{"compound": "TiGeO₄", "space_group": "I4̄m2", "method": "DFT-PBEsol", "lowest optical phonon at the zone centre (negative if imaginary) [cm⁻¹]": 187.0, "mean lattice thermal conductivity at 300 K [W/(m K)]": 19.46, "lattice thermal conductivity across the c axis at 300 K [W/(m K)]": 21.75, "lattice thermal conductivity along the c axis at 300 K [W/(m K)]": 14.89, "mean lattice thermal conductivity at 300 K with a single isotope of each element [W/(m K)]": 19.77}
{"compound": "Ta₃WCo₂", "space_group": "Fmm2", "system": "(001) in-plane biaxial strain of -1.5%", "method": "DFT-r2SCAN", "lowest optical phonon at the zone centre (negative if imaginary) [cm⁻¹]": 92.73}
{"compound": "BaAg2Pb2", "space_group": "I4/mmm", "method": "DFT-r2SCAN", "lowest optical phonon at the zone centre (negative if imaginary) [cm⁻¹]": -25.23}
{"compound": "Na2SiN2", "space_group": "C2/m", "system": "on the lattice of Na2CN2", "method": "DFT-r2SCAN", "lowest optical phonon at the zone centre (negative if imaginary) [cm⁻¹]": 55.02, "mean electronic relative permittivity": 4.384, "long-wavelength refractive index (mean over directions)": 2.094}
{"compound": "W2SiGe", "space_group": "Pmmm", "system": "on the lattice of Ti2SiGe", "method": "DFT-HSE06", "lowest optical phonon at the zone centre (negative if imaginary) [cm⁻¹]": -118.7}
{"compound": "ZnSnSb2", "space_group": "I-42d", "system": "+1.2% biaxial strain in the (001) plane", "method": "DFT (LDA)", "lowest optical phonon at the zone centre (negative if imaginary) [cm⁻¹]": 48.50}
{"compound": "IrSbP", "space_group": "P2₁/c", "system": "(001)-plane biaxial strain: +3%, cell clamped out of plane", "method": "DFT-PBEsol", "lowest optical phonon at the zone centre (negative if imaginary) [cm⁻¹]": 93.95}
{"compound": "monoclinic Cu₂GeS₃", "space_group": "Cc", "system": "uniaxial [001] strain of +0.8%", "method": "DFT-r2SCAN", "lowest optical phonon at the zone centre (negative if imaginary) [cm⁻¹]": 68.54}
{"compound": "pyrite-type SiN₂", "system": "uniaxial [111] strain of -2%", "method": "DFT-PBEsol", "lowest optical phonon at the zone centre (negative if imaginary) [cm⁻¹]": 405.0, "mean electronic relative permittivity": 5.540, "long-wavelength refractive index (mean over directions)": 2.354, "birefringence (extraordinary less ordinary index)": -0.028}
{"compound": "MgCO₃", "space_group": "P321", "system": "uniaxial [0001] strain of -1%", "method": "DFT-PBEsol", "lowest optical phonon at the zone centre (negative if imaginary) [cm⁻¹]": 127.6, "mean lattice thermal conductivity at 300 K [W/(m K)]": 9.496, "lattice thermal conductivity across the c axis at 300 K [W/(m K)]": 9.956, "lattice thermal conductivity along the c axis at 300 K [W/(m K)]": 8.578, "mean lattice thermal conductivity at 300 K with a single isotope of each element [W/(m K)]": 9.595, "experiment": "unstrained MgCO3 (magnesite, R-3c): thermal conductivity 5.83 W/(m K) (polycrystal, 298 K), thermal conductivity 5.82 W/(m K) (298 K, natural)"}
{"compound": "VTiGe4", "space_group": "C2/m", "method": "DFT-r2SCAN", "lowest optical phonon at the zone centre (negative if imaginary) [cm⁻¹]": 113.6}
{"compound": "MgMoSe₄", "space_group": "P2/c", "method": "PET-OMAD-S (machine-learned potential)", "lowest optical phonon at the zone centre (negative if imaginary) [cm⁻¹]": 39.73}
{"compound": "Li3Sb", "space_group": "Fm-3m", "method": "DFT-r2SCAN", "lowest optical phonon at the zone centre (negative if imaginary) [cm⁻¹]": 164.7}
{"compound": "brookite TiO₂", "space_group": "Pbca", "system": "+6.75% [100]/[001] shear strain", "method": "DFT-r2SCAN", "lowest optical phonon at the zone centre (negative if imaginary) [cm⁻¹]": 101.7}
{"compound": "RuAl₂", "space_group": "I4/mmm", "system": "uniaxial [110] strain of -2.25%", "method": "DFT-r2SCAN", "lowest optical phonon at the zone centre (negative if imaginary) [cm⁻¹]": 259.9}
{"compound": "WMoRhPt", "space_group": "Pmmm", "method": "DFT-PBEsol", "lowest optical phonon at the zone centre (negative if imaginary) [cm⁻¹]": 111.9, "electron-phonon coupling constant λ": 0.502, "electrons' mean free path at 300 K [nm]": 7.325}